Computed values

1. AgLa₂P₂O(110) surface (C2/m), d_slab = 12.1 Å: HISS+SOC ionization potential 3.44 eV
2. FeSr₂O₃(010) surface (Immm), d_slab = 7.6 Å: r2SCAN+rVV10 ionization potential 2.18 eV
3. powellite (calcium molybdenum oxide), (101) surface, d_slab = 4.7 Å: vdW-DF2 ionization potential 7.60 eV
4. Mg2HgZnS4 (P3m1), (11-20) surface, 6.0 Å film: HSE ionization potential 6.56 eV
5. RhAsTe, (001) film, about 12 Å thick: HSE ionization potential 5.11 eV
6. Ge₂AlTaO₆, Bi_Ge in a sheet, 1/6 substitution: HSE (remark: doubtful) ionization potential 3.79 eV
7. niobium oxydibromide (P1̄), two-dimensional crystal, 2-layer-thick film: HSE06+D3(BJ) ionization potential 6.41 eV
8. VMoWSe₆, neutral Va_Se (next to 1 V and 2 W) in a sheet, 27 atoms/cell: HSE (remark: doubtful) ionization potential 5.68 eV
9. Pb₂Cs₂STe₂(010) surface (C2/m), d_slab = 13.1 Å: GGA-PBEsol ionization potential 3.28 eV
10. double perovskite IrLa₂MgO₆(010) surface, d_slab = 5.6 Å: HISS (remark: doubtful: this k-mesh is coarse for a metal) ionization potential 5.86 eV
11. Sr₄SbBr₅(010) surface (C2/m), d_slab = 6.9 Å: HISS ionization potential 3.58 eV
12. chromium sesquioxide(010) surface (Immm), d_slab = 7.7 Å: TPSS (remark: not the ground state) ionization potential 4.20 eV
13. BiTl₅Te₄(110) surface (C2/m), d_slab = 8.8 Å: HISS ionization potential 4.93 eV
14. Sr₅Se₄Te(100) surface (I4/m), d_slab = 5.0 Å: GGA-PBEsol ionization potential 4.54 eV
15. WScN₃(010) surface (P2₁/m), d_slab = 3.5 Å: GGA-PBEsol ionization potential 4.39 eV
16. CdTlSbCl₆(112̄0) surface (P312), d_slab = 10.2 Å: SCAN ionization potential 7.21 eV
17. FeSrO₆I(112̄0) surface (P312), d_slab = 10.4 Å: HISS (remark: not the ground state) ionization potential 7.82 eV
18. bismuth(III) bromide (P2₁/c), two-dimensional crystal, 2-layer-thick film: rev-vdW-DF2 ionization potential 7.25 eV
19. Al₄N₂PAs(112̄0) surface (P3m1), d_slab = 5.3 Å: HSE ionization potential 5.71 eV
20. ZrTl₄Se₄ (C2/m), two-dimensional crystal, 1L: r2SCAN+rVV10 ionization potential 4.81 eV
21. Cu₂LaF₆(110) surface (C2/m), d_slab = 3.7 Å: HISS (remark: doubtful: this k-mesh is coarse for a metal) ionization potential 4.97 eV
22. caesium magnesium bromide(101̄0) surface (P6₃/mmc), d_slab = 13.1 Å: MS-PBEl ionization potential 5.86 eV
23. SiSn (Pmna), (100) surface, 8.3 Å film, hydrogen-capped: r²SCAN ionization potential 4.70 eV
24. Ag2SiTe3 (Cmc21), (010) surface, 11.4 Å film: WC ionization potential 4.98 eV
25. In₄P₃As(112̄0) surface (P3m1), d_slab = 4.2 Å: r2SCAN+D3(BJ)-ATM ionization potential 5.74 eV
26. Zr₂Se₃Te (Cm), two-dimensional crystal, 2-layer-thick film: r2SCAN+D3(BJ) ionization potential 5.29 eV
27. CrLiRb₂Br₆(101̄0) surface (P3̄m1), d_slab = 6.3 Å: HSE ionization potential 6.51 eV
28. BiMgSrI (R3̄m), two-dimensional crystal, 1L: LDA ionization potential 5.14 eV
29. CuY₂O₄(110) surface (Cmce), d_slab = 9.8 Å: HSE ionization potential 5.27 eV
30. CdK₂SbH(010) surface (P2₁/m), d_slab = 9.6 Å: mBEEF ionization potential 3.60 eV
31. Cu₂ThBa₂Se₅(010) surface (C2/m), d_slab = 8.4 Å: r2SCAN+D3(BJ)-ATM ionization potential 4.17 eV
32. In₂SrI₄(100) surface (C2/m), d_slab = 18.2 Å: LDA ionization potential 5.91 eV